Calculated properties

Compound; Symmetry; Functional; Resistivity–mean free path product along the worst axis [×10⁻¹⁶ Ω m²]
MgZn6Ga; #25; DFT (r2SCAN); 13.4